Calculated properties

H-transfer step from adsorbed SiH₂F to the Pt(111) surface, SiH₂F* → SiHF* + H* by harmonic transition-state theory on RPBE//rev-vdW-DF2 (remark: the saddle is mainly another motion than the bond's breaking) → log10(k1/s⁻¹), forward step, T = 200 °C 11.8, log10(k1/s⁻¹), forward step, T = 300 °C 11.9, log10(k1/s⁻¹), forward step, T = 400 °C 11.9, log10 of the reverse rate constant in s⁻¹ at 300 °C, per site at unit coverages 3.5
dissociation of Ir(acac)3* into Ir(acac)2* and acac* on Ir(111) with 15.5 preadsorbed Zn atoms per nm², 1.61 nm² cell, acac: acetylacetonate by harmonic transition-state theory on rev-vdW-DF2 (remark: this method missed its lab check on clean surfaces' barriers; may be too fast, as any rise to the separated fragments isn't counted) → log10(k1/s⁻¹), forward step, T = 200 °C -9.2, log10(k1/s⁻¹), forward step, T = 300 °C -5.5, log10(k1/s⁻¹), forward step, T = 400 °C -3.0, log10 of the reaction probability per gas-surface collision at 300 °C -20.0
reaction Mo((CH3)3CN)2* → Mo(CH3C(CH2)(CH3)N)((CH3)3CN)* + H* on Mo/Si-terminated tetragonal MoSi2(110) by harmonic transition-state theory on r2SCAN+rVV10//rev-vdW-DF2 (remark: the same calculation in rev-vdW-DF2 missed its lab check on barriers) → log10(k1/s⁻¹), forward step, T = 200 °C -3.1, log10(k1/s⁻¹), forward step, T = 300 °C -0.4, log10(k1/s⁻¹), forward step, T = 400 °C 1.5, log10 of the reverse rate constant in s⁻¹ at 300 °C, per site at unit coverages 2.1
reaction of adsorbed Rh(CH₂CHCH₂)(CO)₂ with adsorbed O to give adsorbed Rh(CO)₂ and adsorbed CH₂CHCH₂O on Rh(111) pre-covered with 7.9 O atoms per nm², simulation cell of 1.01 nm² in the surface plane by harmonic transition-state theory on optB88-vdW//rev-vdW-DF2 (remark: the same calculation in rev-vdW-DF2 missed its lab check on clean surfaces' barriers; the layer rearranges into a higher form than its reference, and a lower one may exist; the barrier may be too high, as the path starts above the reactants' lowest state; the search may have missed a lower arrangement of the layer; the barrier may be too low, as DFT didn't follow the whole path; DFT didn't follow the whole path; may be too fast, as any rise to the separated fragments isn't counted) → 200 °C forward rate constant per site at unit coverages, log10(k/s⁻¹) -8.2, 300 °C forward rate constant per site at unit coverages, log10(k/s⁻¹) -4.2, 400 °C forward rate constant per site at unit coverages, log10(k/s⁻¹) -1.4
splitting of SiIOH* into OH* and SiI* on the Mo₅Si₃(110) surface with silicon as the outermost layer by harmonic transition-state theory on optB88-vdW//rev-vdW-DF2 (remark: the same calculation in rev-vdW-DF2 missed its lab check on barriers; the barrier may be too low, as DFT didn't follow the whole path) → log10(k1/s⁻¹), forward step, T = 200 °C 3.3, log10(k1/s⁻¹), forward step, T = 300 °C 4.9, log10(k1/s⁻¹), forward step, T = 400 °C 6.0, log10 of the reverse rate constant in s⁻¹ at 300 °C, per site at unit coverages 6.9
reaction Ni(CH2CHCH2)(Cp)* → Ni(Cp)* + CH2CHCH2* on Ni/Si-terminated NiSi(111) precovered with 5.2 Cl per nm², simulation cell of 1.16 nm² in the surface plane by harmonic transition-state theory on r2SCAN+rVV10//rev-vdW-DF2 (remark: the same calculation in rev-vdW-DF2 missed its lab check on clean surfaces' barriers; the layer rearranges into a higher form than its reference, and a lower one may exist; the search may have missed a lower arrangement of the layer; may be too fast, as any rise to the separated fragments isn't counted) → log10(k1/s⁻¹), forward step, T = 200 °C 1.1, log10(k1/s⁻¹), forward step, T = 300 °C 3.0, log10(k1/s⁻¹), forward step, T = 400 °C 4.2, log10 of the probability of reaction per impinging gas molecule at 300 °C, provided the layer does not block it -8.0
dissociation of adsorbed SiHCl₃ into SiCl₃* and H* on Si-terminated NbSi₂(101̄2) bearing 3.9 CH₃O per nm², simulation cell of 1.53 nm² in the surface plane by harmonic transition-state theory on optB88-vdW//rev-vdW-DF2 (remark: the same calculation in rev-vdW-DF2 missed its lab check on clean surfaces' barriers; it may split as it lands; the saddle is mainly another motion than the bond's breaking; may be too fast, as any rise to the separated fragments isn't counted) → log10(k1/s⁻¹), forward step, T = 200 °C 9.1, log10(k1/s⁻¹), forward step, T = 300 °C 9.6, log10(k1/s⁻¹), forward step, T = 400 °C 9.9
reaction Ru(chd)(CO)3* → Ru(CO)3* + chd* on Al/Ru-terminated RuAl(110), chd: 1,3-cyclohexadiene by harmonic transition-state theory on RPBE//rev-vdW-DF2 (remark: a lower path, on which other bonds change too, may exist; the barrier may be far too high, as the path may not begin at the reactant's lowest pose; DFT didn't follow the whole path) → log10(k1/s⁻¹), forward step, T = 200 °C -5.3, log10(k1/s⁻¹), forward step, T = 300 °C -2.1, log10(k1/s⁻¹), forward step, T = 400 °C 0.1, log10 of the reverse rate constant in s⁻¹ at 300 °C, per site at unit coverages -5.8, log10 of the reaction probability per gas-surface collision at 300 °C -11.0
reaction Hf(CH3O)(MeCp)2(CH3)* → Hf(MeCp)2(CH3)* + CH3O* on Hf/N-terminated HfN(100) by harmonic transition-state theory on optB88-vdW//rev-vdW-DF2 (remark: the same calculation in rev-vdW-DF2 missed its lab check on barriers) → log10(k1/s⁻¹), forward step, T = 200 °C 0.8, log10(k1/s⁻¹), forward step, T = 300 °C 2.7, log10(k1/s⁻¹), forward step, T = 400 °C 4.1, log10 of the reverse rate constant in s⁻¹ at 300 °C, per site at unit coverages 4.8, log10 of the reaction probability per gas-surface collision at 300 °C 0.0
scission of surface-bound SiH₃N(CH₃)₂ into surface-bound N(CH₃)₂ and SiH₃ on the Si/Ti termination of Ti₅Si₃(0001) by harmonic transition-state theory on rev-vdW-DF2 (remark: this method missed its lab check on barriers; the program warned about an electronic state; it probably has a faster way to split) → log10(k1/s⁻¹), forward step, T = 200 °C 7.1, log10(k1/s⁻¹), forward step, T = 300 °C 8.2, log10(k1/s⁻¹), forward step, T = 400 °C 9.0, log10 of the reverse rate constant in s⁻¹ at 300 °C, per site at unit coverages 3.3, log10 of the reaction probability per gas-surface collision at 300 °C 0.0
loss of one H atom from adsorbed CH₃CH(CH₃)OH to the Mo(110) surface, leaving CH₃CH(CH₂)OH* and H*, at a C₆H₆ precoverage of 1.7 per nm², simulation cell of 1.75 nm² in the surface plane by harmonic transition-state theory on RPBE//rev-vdW-DF2 (remark: may be too fast, as any rise to the separated fragments isn't counted; the reactant is unbound in this method, so this means little) → log10(k1/s⁻¹), forward step, T = 200 °C 1.3, log10(k1/s⁻¹), forward step, T = 300 °C 3.2, log10(k1/s⁻¹), forward step, T = 400 °C 4.6
elementary step CH₃CHCHC* → CH₂CHCHC* + H* on the Al/Cu-terminated θ-CuAl₂(101) surface by harmonic transition-state theory on r2SCAN+rVV10//rev-vdW-DF2 (remark: the same calculation in rev-vdW-DF2 missed its lab check on barriers) → log10(k1/s⁻¹), forward step, T = 200 °C 1.0, log10(k1/s⁻¹), forward step, T = 300 °C 3.0, log10(k1/s⁻¹), forward step, T = 400 °C 4.5
dissociation of adsorbed TaCl₅ into TaCl₄* and Cl* on Si-terminated TaSi₂(101̄2) bearing 3.9 N(CH₃)₂ per nm², simulation cell of 1.53 nm² in the surface plane by harmonic transition-state theory on r2SCAN+rVV10//rev-vdW-DF2 (remark: the same calculation in rev-vdW-DF2 missed its lab check on clean surfaces' barriers; the layer rearranges into a higher form than its reference, and a lower one may exist; the barrier may be far too high, as the top wasn't joined to the reactant; no saddle, as the path falls straight to the products; may be too fast, as any rise to the separated fragments isn't counted) → log10(k1/s⁻¹), forward step, T = 200 °C -0.5, log10(k1/s⁻¹), forward step, T = 300 °C 1.6, log10(k1/s⁻¹), forward step, T = 400 °C 3.0, log10 of the probability of reaction per impinging gas molecule at 300 °C, provided the layer does not block it -9.3
the reaction Co(acac)3* → Co(CH3C(O)CHC(CH2)O)(acac)2* + H* on Si-terminated CoSi2(111) precovered with 4.0 CH3 per nm², 1.49 nm² cell, acac: acetylacetonate by harmonic transition-state theory on RPBE//rev-vdW-DF2 (remark: may be too fast, as any rise to the separated fragments isn't counted; the reactant is unbound in this method, so this means little) → log10(k1/s⁻¹), forward step, T = 200 °C -8.6, log10(k1/s⁻¹), forward step, T = 300 °C -4.9, log10(k1/s⁻¹), forward step, T = 400 °C -2.3
the reaction Ru(CH3)Cp(CO)2* → RuCp(CO)2* + CH3* on Ru(0001) precovered with 6.3 CH3 per nm², 1.59 nm² cell by harmonic transition-state theory on r2SCAN+rVV10//rev-vdW-DF2 (remark: the same calculation in rev-vdW-DF2 missed its lab check on clean surfaces' barriers; the layer rearranges into a higher form than its reference, and a lower one may exist; the search may have missed a lower arrangement of the layer; may be too fast, as any rise to the separated fragments isn't counted) → log10(k1/s⁻¹), forward step, T = 200 °C 4.4, log10(k1/s⁻¹), forward step, T = 300 °C 5.8, log10(k1/s⁻¹), forward step, T = 400 °C 6.9
reaction Hf(CH3O)(MeCp)* → Hf(CH3O)* + (MeCp)* on Si-terminated HfSi(210) (axes b < c < a) by harmonic transition-state theory on r2SCAN+rVV10//rev-vdW-DF2 (remark: the same calculation in rev-vdW-DF2 missed its lab check on barriers; DFT didn't follow the whole path) → log10(k1/s⁻¹), forward step, T = 200 °C -11.0, log10(k1/s⁻¹), forward step, T = 300 °C -6.7, log10(k1/s⁻¹), forward step, T = 400 °C -3.8, log10 of the reverse rate constant in s⁻¹ at 300 °C, per site at unit coverages 9.8
elementary step Ni(CH₂CHCH₂)₂* → Ni(CH₂CHCH₂)(CH₂CHCH)* + H* on NiAl(110) (Al/Ni termination, Ni precoverage 22.4 nm⁻²), simulation cell of 0.94 nm² in the surface plane by harmonic transition-state theory on optB88-vdW//rev-vdW-DF2 (remark: the same calculation in rev-vdW-DF2 missed its lab check on clean surfaces' barriers; the surface itself rearranges; the layer rearranges into a higher form than its reference, and a lower one may exist; an adsorbed state may be short-lived; may be too fast, as any rise to the separated fragments isn't counted) → log10(k1/s⁻¹), forward step, T = 200 °C 2.4, log10(k1/s⁻¹), forward step, T = 300 °C 4.1, log10(k1/s⁻¹), forward step, T = 400 °C 5.2
the reaction SiH3Cl* → SiH3* + Cl* on Ni-terminated δ-Ni2Si(100) (axes b < a < c) precovered with 5.7 CO per nm², 1.05 nm² cell by harmonic transition-state theory on r2SCAN+rVV10//rev-vdW-DF2 (remark: the same calculation in rev-vdW-DF2 missed its lab check on clean surfaces' barriers; the layer rearranges into a higher form than its reference, and a lower one may exist; it may split as it lands; the barrier may be too high, as the path starts above the reactants' lowest state; no saddle was found on the path) → log10(k1/s⁻¹), forward step, T = 200 °C 3.2, log10(k1/s⁻¹), forward step, T = 300 °C 5.1, log10(k1/s⁻¹), forward step, T = 400 °C 6.4
elementary step CoCl₂* → CoCl* + Cl* on CoAl(110) (Al/Co termination, Co precoverage 17.6 nm⁻²), simulation cell of 0.91 nm² in the surface plane by harmonic transition-state theory on optB88-vdW//rev-vdW-DF2 (remark: the same calculation in rev-vdW-DF2 missed its lab check on clean surfaces' barriers; it may split as it lands; the barrier may be too high, as the path starts above the reactants' lowest state) → log10(k1/s⁻¹), forward step, T = 200 °C 9.0, log10(k1/s⁻¹), forward step, T = 300 °C 9.7, log10(k1/s⁻¹), forward step, T = 400 °C 10.1
reaction RuCl2(CO)3* → RuCl2(CO)2* + CO* on Ru/Si-terminated CsCl-type RuSi(110) precovered with 6.2 CH3 per nm², simulation cell of 0.97 nm² in the surface plane by harmonic transition-state theory on RPBE//rev-vdW-DF2 (remark: the surface itself rearranges; the layer rearranges into a higher form than its reference, and a lower one may exist; an adsorbed state may be short-lived; may be too fast, as any rise to the separated fragments isn't counted; the reactant is unbound in this method, so this means little) → log10(k1/s⁻¹), forward step, T = 200 °C 6.4, log10(k1/s⁻¹), forward step, T = 300 °C 7.6, log10(k1/s⁻¹), forward step, T = 400 °C 8.4
reaction Ni(EtCp)2* + O* → Ni(EtCp)* + cyclo[C(CH2CH3)(O)CHCHCHCH]* on Ni(111) by harmonic transition-state theory on RPBE//rev-vdW-DF2 (remark: the path may rise further; only an estimate, as no saddle converged) → 200 °C forward rate constant per site at unit coverages, log10(k/s⁻¹) 2.0, 300 °C forward rate constant per site at unit coverages, log10(k/s⁻¹) 3.7, 400 °C forward rate constant per site at unit coverages, log10(k/s⁻¹) 4.9, log10 of the reverse rate constant in s⁻¹ at 300 °C, per site at unit coverages 1.1
the reaction W(C2H5)Cl5* + H* → WCl5* + C2H6* on W(110) by harmonic transition-state theory on optB88-vdW//rev-vdW-DF2 (remark: the same calculation in rev-vdW-DF2 missed its lab check on barriers; only an estimate, as no saddle converged) → 200 °C forward rate constant per site at unit coverages, log10(k/s⁻¹) 10.1, 300 °C forward rate constant per site at unit coverages, log10(k/s⁻¹) 10.4, 400 °C forward rate constant per site at unit coverages, log10(k/s⁻¹) 10.6, log10 of the reverse rate constant in s⁻¹ at 300 °C, per site at unit coverages -13.9
reaction Al(CH3CH(CH2)CH3)Cl2* → Al(CH3CH(CH2)CH3)Cl* + Cl* on Al-terminated D023-ZrAl3(110) by harmonic transition-state theory on RPBE//rev-vdW-DF2 → log10(k1/s⁻¹), forward step, T = 200 °C 12.1, log10(k1/s⁻¹), forward step, T = 300 °C 12.2, log10(k1/s⁻¹), forward step, T = 400 °C 12.3, log10 of the reverse rate constant in s⁻¹ at 300 °C, per site at unit coverages 10.3, log10 of the reaction probability per gas-surface collision at 300 °C 0.0